Simulation summary

With DFT-PBEsol, we obtain for Al<sub>2</sub>GaIn<sub>2</sub>P<sub>2</sub>As<sub>3</sub> (Pm, No. 6) a mean distance from Ga to its 4 nearest neighbours of 2.440 Å and a mean distance from In to its 4 nearest neighbours of 2.565 Å. With DFT-PBE, we obtain for InGaPAs (I212121) a mean distance from Ga to its 4 nearest neighbours of 2.446 Å. With DFT-PBE, we obtain for GaAlPAs (I2<sub>1</sub>2<sub>1</sub>2<sub>1</sub>, No. 24) a mean distance from Ga to its 4 nearest neighbours of 2.439 Å. Calculations on GaIn<sub>3</sub>P<sub>2</sub>Sb<sub>2</sub> (Fmm2, No. 42) with DFT-PBEsol yield a mean distance from Ga to its 4 nearest neighbours of 2.517 Å. Calculations on GaAl<sub>2</sub>In<sub>3</sub>P<sub>2</sub>As<sub>4</sub> (C2, No. 5) with DFT-PBE yield a mean distance from Ga to its 4 nearest neighbours of 2.471 Å and a mean distance from Al to its 4 nearest neighbours of 2.476 Å. With DFT-PBE, we obtain for Ga<sub>3</sub>AlBe<sub>2</sub>O<sub>8</sub> (Pm, No. 6) a mean distance from Ga to its 4 nearest neighbours of 1.855 Å and a mean distance from Al to its 4 nearest neighbours of 1.793 Å. With DFT-PBE, we obtain for GaAl<sub>2</sub>InO<sub>6</sub> (Cm, No. 8) a mean distance from Ga to its 4 nearest neighbours of 2.022 Å and a mean distance from Al to its 4 nearest neighbours of 1.797 Å. Calculations on InGa2Al3P6 (Cm) with DFT-PBE yield a mean distance from Ga to its 4 nearest neighbours of 2.383 Å and a mean distance from In to its 4 nearest neighbours of 2.546 Å. With DFT-PBE, we obtain for ScInGa2N4 (Pm) a mean distance from Ga to its 4 nearest neighbours of 1.996 Å. With DFT-PBEsol, we obtain for monoclinic gallia a mean distance from Ga to its 4 nearest neighbours of 1.906 Å. Calculations on AlGaSc<sub>2</sub>In<sub>2</sub>N<sub>6</sub> (Cm, No. 8) with DFT-PBEsol yield a mean distance from Ga to its 4 nearest neighbours of 1.972 Å and a mean distance from Sc to its 4 nearest neighbours of 2.085 Å. With DFT-PBEsol, we obtain for Ga<sub>2</sub>AlScO<sub>6</sub> (Cm, No. 8) a mean distance from Ga to its 4 nearest neighbours of 1.915 Å and a mean distance from Al to its 4 nearest neighbours of 1.927 Å. With DFT-PBE, we obtain for InGa2AlO6 (Cm) a mean distance from Ga to its 4 nearest neighbours of 1.877 Å and a mean distance from In to its 4 nearest neighbours of 2.147 Å. With DFT-PBEsol, we obtain for GaB<sub>2</sub>As<sub>3</sub> (Cmc2<sub>1</sub>, No. 36) a mean distance from Ga to its 4 nearest neighbours of 2.432 Å. With DFT-PBEsol, we obtain for Al<sub>2</sub>Ga<sub>3</sub>In<sub>3</sub>As<sub>8</sub> (Pm, No. 6) a mean distance from Ga to its 4 nearest neighbours of 2.480 Å and a mean distance from In to its 4 nearest neighbours of 2.611 Å. With DFT-PBEsol, we obtain for Ga<sub>5</sub>InN<sub>6</sub> (Cm, No. 8) a mean distance from Ga to its 4 nearest neighbours of 1.959 Å. Calculations on In2AlGa3N6 (P1) with DFT-PBEsol yield a mean distance from Ga to its 4 nearest neighbours of 1.951 Å. With DFT-PBEsol, we obtain for In2AlGaAs3Sb (Pm) a mean distance from Ga to its 4 nearest neighbours of 2.530 Å and a mean distance from Al to its 4 nearest neighbours of 2.507 Å. With DFT-PBEsol, we obtain for Ga<sub>2</sub>Al<sub>3</sub>InN<sub>6</sub> (Cm, No. 8) a mean distance from Ga to its 4 nearest neighbours of 1.963 Å and a mean distance from Al to its 4 nearest neighbours of 1.906 Å. Calculations on AlGa3Sb2Bi2 (C2) with DFT-PBE yield a mean distance from Ga to its 4 nearest neighbours of 2.742 Å and a mean distance from Al to its 4 nearest neighbours of 2.743 Å. With DFT-PBE, we obtain for Ga<sub>3</sub>In<sub>2</sub>ScN<sub>6</sub> (Cm, No. 8) a mean distance from Ga to its 4 nearest neighbours of 2.003 Å. With DFT-PBEsol, we obtain for GaAlAs<sub>2</sub> (Cm, No. 8) a mean distance from Ga to its 4 nearest neighbours of 2.465 Å and a mean distance from Al to its 4 nearest neighbours of 2.460 Å.